low-temperature 2H-BaMnO3, temperature: 300; Boltzmann equation in r2SCAN; mean width of the phonons, as a share of their frequency, in r2SCAN at 300 K 2.5 %; share of the lattice thermal conductivity that is tunnelling between modes at 300 K by the Boltzmann equation in r2SCAN 6.34 %
KCl (P63/mmc), temperature: 300; Boltzmann equation in r2SCAN; mean width of the phonons, as a share of their frequency, in r2SCAN at 300 K 4.1 %
NaLa2Ga3GeAs4O2 (P3m1), temperature: 300; Boltzmann equation in r2SCAN; mean width of the phonons, as a share of their frequency, in r2SCAN at 300 K 1.3 %; share of the lattice thermal conductivity that is tunnelling between modes at 300 K by the Boltzmann equation in r2SCAN 2.06 %
Sr2MgNiMn4O12 (C2/m), temperature: 300; Boltzmann equation in r2SCAN; mean width of the phonons, as a share of their frequency, in r2SCAN at 300 K 0.9 %; share of the lattice thermal conductivity that is tunnelling between modes at 300 K by the Boltzmann equation in r2SCAN 3.09 %